Calculated properties

Fe3Al2 (space group Fdd2) was studied in r2SCAN meta-GGA (remark: doubtful: it includes the strain energy of another functional's geometry), where its heat of formation equals -0.15 eV/atom.

Ga5N3Sb2 (space group R3m) was studied in r2SCAN meta-GGA, where its heat of formation equals -0.21 eV/atom.

Within r2SCAN meta-GGA, Cu4Ga2N (space group I41/amd) is found to have a heat of formation of 0.18 eV/atom.

Fe5Ga (space group P-3m1) was studied in PET-OMat-S (machine-learned potential), where its heat of formation equals -0.07 eV/atom.

YCu2Sb (space group P63/mmc) was studied in DFT (PBEsol), where its heat of formation equals -0.51 eV/atom.

Within optB88-vdW, LuInCr2O8 (space group P-3m1) is found to have a heat of formation of -2.43 eV/atom.

BeZnSnGeP4 (space group Aem2) was studied in PET-MAD-S 1.6 (machine-learned potential), where its heat of formation equals -0.25 eV/atom.

Within HSE06 hybrid DFT, LiZn2ScO4 (space group Ama2) is found to have a heat of formation of -2.25 eV/atom.

ZnWO4 (space group P2/c) was studied in N12, where its heat of formation equals -1.91 eV/atom. Experimentally, it has a formation enthalpy of -293 kcal/mol (298 K).

Within MS-PBEl, TiV2Ga3 (space group Cmmm) is found to have a heat of formation of -0.39 eV/atom.

Hf2VRu (space group P4/mmm) was studied in rSCAN (remark: not the ground state), where its heat of formation equals -0.42 eV/atom.

CaLaPTe (space group R3m) was studied in SG4, where its heat of formation equals -1.51 eV/atom.

ULa2O6 (space group P-3m1) was studied in MS0, where its heat of formation equals -3.53 eV/atom.

GeHf5N8 (space group F-43m) was studied in PET-OMAD-S (machine-learned potential), where its heat of formation equals -1.48 eV/atom.

LiInGa4Se8 (space group P-42m) was studied in PET-OMAD-S (machine-learned potential), where its heat of formation equals -0.63 eV/atom.

In4Ga3AlP8 (space group P-4m2) was studied in r2SCAN+rVV10 (remark: doubtful: it includes the strain energy of another functional's geometry), where its heat of formation equals -0.43 eV/atom.

V3Pt4 (space group I4/mmm) was studied in DFT (PBEsol), where its heat of formation equals -0.41 eV/atom.

RuZn7 (space group Fm-3m) was studied in HSE06 hybrid DFT (remark: doubtful: it includes the strain energy of another functional's geometry), where its heat of formation equals -0.09 eV/atom.

DyCo3B2 (space group P6/mmm) was studied in DFT (PBEsol), where its heat of formation equals -0.56 eV/atom.

Within vdW-DF-cx, SrCa2WN4 (space group Pmn21) is found to have a heat of formation of -1.17 eV/atom.

Sc2Ti2MoAl3 (space group I-4m2) was studied in RPA@r2SCAN, where its heat of formation equals -0.35 eV/atom.

Within mBEEF, CrPt5 (space group P4/mmm) (remark: doubtful: it includes the strain energy of another functional's geometry) is found to have a heat of formation of -0.13 eV/atom.

BaSrCaLaTe4 (space group P2/m) was studied in DFT (PBEsol), where its heat of formation equals -1.67 eV/atom.

Zr2GeAsTe2 (space group P-4m2) was studied in DFT-LDA, where its heat of formation equals -0.93 eV/atom.

TiTa2W8 (space group C2/m) was studied in rev-vdW-DF2 (remark: doubtful: it includes the strain energy of another functional's geometry), where its heat of formation equals -0.07 eV/atom.

Within DFT-LDA, TiHfCr (space group Imma) (remark: doubtful: it includes the strain energy of another functional's geometry) is found to have a heat of formation of 0.07 eV/atom.

HfTiTa2Si8 (space group P2) was studied in DFT (PBEsol), where its heat of formation equals -0.59 eV/atom.

Within PET-MAD-S 1.6+D3(BJ) (machine-learned potential), CsAgSe (space group Cmcm) is found to have a heat of formation of -0.79 eV/atom.

Within DFT (PBEsol), Pb8S3Se4Te (space group P4/mmm) is found to have a heat of formation of -0.50 eV/atom.

Y6Rh2Al5GaGe4 (space group Amm2) was studied in SevenNet-l3i5 (machine-learned potential), where its heat of formation equals -0.90 eV/atom.

Within DFT-LDA, Ca5BiPO2 (space group Cm) (remark: doubtful: it includes the strain energy of another functional's geometry) is found to have a heat of formation of -1.99 eV/atom.

Within DFT (PBEsol), Y2NiZn3 (space group Pmm2) is found to have a heat of formation of -0.39 eV/atom.